Crystal, Space group, System, Functional, Remark, Result, experiment
a-InZnO (In:Zn = 5:1), -, "In atom (bonded to 5 O; 3.44 Å from the defect) at an O vacancy holding one H (charge +1; as H on metal; the missing O was bonded to 3 In; nearest metals In at 2.1 Å, In at 2.3 Å, In at 2.5 Å, In at 3.1 Å and In at 3.2 Å)", r²SCAN, "such values missed their lab check, which had only other elements; a learned potential made the glass", C_Q (e²qQ/h) of ¹¹⁵In -240 MHz; asymmetry parameter η of the electric field gradient tensor 0.28, -
gaseous SnMe3(SiMe3)⁺, -, "doublet, cation of: trimethyl(trimethylsilyl)tin", ωB97X-D3(BJ), -, Hirshfeld atomic charge of Sn 0.56 e; Hirshfeld charge per methyl ligand -0.01 e; Hirshfeld charge on the trimethylsilyl ligand 0.49 e; Hirshfeld atomic spin population of tin 0.32; Hirshfeld spin population of each methyl group bound to the central atom 0.05; Hirshfeld spin population on the trimethylsilyl ligand 0.52, -
solution-phase reaction HCl + Ge(OH)3(OGeF3) → GeF3Cl + Ge(OH)4 (solvent: water), -, "purely implicit solvation in pure water, undissociated molecules at 1 M", LC-ωPBE-D3(BJ)/SMD//B3LYP-D4, checked against only a few measurements, Gibbs free energy change for the reaction at 25 °C -19.0 kJ mol⁻¹, -
the reaction CCCCC* → CCC* + C2* on Al/Ir-terminated IrAl(110), -, -, rev-vdW-DF2, this method missed its lab check, "intrinsic activation energy of the surface step, from the adsorbed reactant 1.23 eV", -
gas-phase dissociation BCl2(OiPr) → BCl(OiPr) + Cl, -, -, r2SCAN-D4//ωB97X-D3(BJ), not checked against measurements, D_0 5.01 eV, -
gaseous F3NO, -, name: trifluoramine oxide, ωB97M-V//ωB97X-D3(BJ), -, cation total energy change from the neutral's equilibrium geometry to its own (a weakly bound complex of fragments) -1.61 eV, -
a-In–Ga–Zn–O with cation ratio In:Ga:Zn = 1:1:2, -, "O atom (bonded to 1 Ga and 2 Zn at 1.83 to 1.98 Å), defect-free, melt-quenched sample 2", HSE06 on r2SCAN geometries, such values missed their lab check; a learned potential made the glass, ¹⁷O quadrupolar coupling constant C_Q 4.42 MHz, -
"electron-induced cleavage of a free GeH2(GeH3) molecule into neutral GeH2, the GeH3⁺ fragment ion and 2 outgoing electrons", -, -, r2SCAN-D4//ωB97X-D3(BJ), not checked against measurements, "E_th (thermochemical, 0 K) 10.22 eV", -
diamond cubic Si, Fd-3m, "Cd on Si's site, in its lowest form at each charge", r²SCAN, the spin is unsure, (0/1−) thermodynamic transition level above the valence band edge 0.32 eV; pressure coefficient of ε(0/-1) − E_V -3 meV/GPa; pressure derivative of the (0/-1) level depth below the conduction-band minimum -15 meV/GPa, "Si (Fd-3m): defect level above the valence band 0.55 eV (for Cd, acceptor)"
gas-phase dissociative electron attachment e⁻ + Nb(NtBu)Cl3 → NbCl3⁻ + NtBu, -, -, B2GP-PLYP-D3(BJ)//ωB97X-D3(BJ), not checked against measurements, "E_th (thermochemical, 0 K) 4.08 eV", -
diamond (carbon), -, "Zn substitutional, defect charge -2, carrier-phonon scattering not included", HSE06 (partly with r2SCAN force constants) + T-matrix and Boltzmann transport, "the same calculation in r2SCAN missed its lab check on dopants that give free carriers; from a small supercell, whose images affect the defect strongly", "lattice thermal conductivity κ_L (300 K, 1e17 defects/cm³) 2590 W/(m K); κ_L at 300 K with 1 × 10¹⁸ defects/cm³ 2400 W/(m K); lattice thermal conductivity (LTC) with 1 × 10^19 defects/cm^3 at T = 300 K 1660 W/(m K); 300 K lattice thermal conductivity at a defect density of 1E20 cm-3 621 W/(m K)", -
diffusion of the Ni vacancy along the (110) twin boundary in MnP-type NiSi, -, -, r²SCAN, not checked against measurements, segregation energy of the defect from the NiSi lattice interior (negative = trapped at the boundary) -0.44 eV, -
m-hafnium oxide, -, "Rh interstitial, N↑ − N↓ equivalent to 0 μB at q = +3 and 1 μB at q = +2", r²SCAN, a lower electronic state was found; such values missed their lab check, "relaxation energy in charge state +3, from the equilibrium geometry of charge state +2 1.33 eV; S (q = +3, from the q = +2 geometry) 36; energy of the effective phonon mode at charge +3, 1D configuration coordinate for the +3/+2 transition 32 meV; relaxation energy in charge state +2, from the equilibrium geometry of charge state +3 1.99 eV; S (q = +2, from the q = +3 geometry) 52; energy of the effective phonon mode at charge +2, 1D configuration coordinate for the +3/+2 transition 35 meV", -
the reaction CH3N(CH)CHCN(CH3)CH3* + O* → CH3N(CH)CHCN(CH2)CH3* + OH* on Co(0001), -, -, rev-vdW-DF2, -, "C–H distance in the transition state, breaking bond 1.45 angstrom; H-O bond length in the transition state (forming bond) 1.21 angstrom; modulus of the imaginary harmonic frequency of the transition structure on a rigid slab 1321 cm^-1; net adsorbate charge at the transition state from Bader analysis -1.71 e; ZPVE correction to the forward barrier height -0.16 eV", -
cubic scandium trialuminide, "Pm-3m, no. 221", "neutral Al vacancy, element-rich limits at μ_i = μ_i(pure element) or where a vacancy formation energy reaches zero, other compounds neglected", optB86b-vdW on r2SCAN geometries, not checked against measurements, E_f (Al-rich) 1.45 eV; E_f (Sc-rich) 0.81 eV, -
amorphous Al2O3 surface with an OH density of 7.2 nm⁻², -, "reaction C6H13S* + H2 → HexSH + H* at a full inhibitor layer of hexanethiol (bound by HexSH + OH* → C6H13S* + H2O; 4.5 per nm²), 1.11 nm² periodic slab model", ωB97M-V//r2SCAN+rVV10, r2SCAN+rVV10 missed its lab check on layers' densities and losses; one patch of a glass that a learned potential made; the slab has a lower form, TS energy relative to separated reactants 1.91 eV; energy of the separated products relative to the separated reactants 1.54 eV, -
"otherwise H-covered Si0.25Ge0.75(001)-2×1, strained to the lattice of Si (−3.0%)", -, "reaction Cl* + H* → HCl(g) (recombinative desorption) at the two atoms of one dimer (Si-Cl and Si-H), 2.36 nm² cell", r2SCAN+rVV10, one random arrangement of the alloy, change in zero-point energy on reaction to the separated products -0.08 eV, -
the gas-phase ligand exchange SiH2I2 + Al(CH3)3 → SiH2ICH3 + Al(CH3)2I, -, -, PW6B95-D3(BJ)//ωB97X-D3(BJ), not checked against measurements, enthalpy of the singlet transition state relative to the separated reactants at 298 K 54.9 kJ mol⁻¹, -
Ti–F bond scission in TiF* to give Ti* and F* on Al-terminated γ-TiAl(110), -, -, optB88-vdW//rev-vdW-DF2, this method puts whole depositions too far uphill, reaction energy with each species adsorbed separately 0.73 eV, -
the gas-phase dissociative ionization e⁻ + ZnCl2(NHMe2) → ZnCl2⁺ + HNMe2 + 2 e⁻, -, -, r2SCAN-D4//ωB97X-D3(BJ), not checked against measurements, "E_th (thermochemical, 0 K) 12.34 eV", -
bare monoclinic ZrO2(-111), -, "surface Zr atom (bonded to 6 O, and to N of the adsorbate; 0.9 Å below the adsorbate-free surface's top heavy atom; one of 2 alike) beside intact adsorbed HfCp(NMe2)3, coverage 0.75 per nm²", HSE06 ΔSCF on r2SCAN+rVV10 geometries, "its lab check passed, but had no case like this; its calibration, in a metal, may not carry over; less sure for a transition metal in a compound", "Zr 3d5/2 core-level binding energy (CLBE, from the surface's pre-adsorption vacuum level, aligned to one measured peak) 186.45 eV", -
cubic BAs, F-43m, "interstitial H next to interstitial H, charge 0, C3v symmetry, local vibrational mode: the 2nd highest of 6, mainly a stretch of As-H", r²SCAN, the cell may be too small, fractional contribution to the mode kinetic energy from the defect's hydrogen closest to arsenic 0.98; angular deviation of the atomic motion from ⟨111⟩ for the defect H with the shortest H–As distance 0 degrees, -
a-InZnO (In:Zn = 2:1), -, "O atom (bonded to 3 In and 1 Zn; 2.77 Å from the defect) at interstitial H (charge +1; as a hydroxyl; nearest metals Zn at 2.7 Å, In at 2.7 Å, In at 2.9 Å, Zn at 3.0 Å and In at 3.2 Å)", r²SCAN, such values missed their lab check; a learned potential made the glass, ¹⁷O quadrupolar coupling constant C_Q 3.78 MHz; asymmetry parameter η of the electric field gradient tensor 0.72, -
the gas-phase dissociative ionization e⁻ + NbCl4(SMe) → NbCl4 + SMe⁺ + 2 e⁻, -, -, PBE0-D3(BJ)//ωB97X-D3(BJ), not checked against measurements, "E_th (thermochemical, 0 K) 11.17 eV", -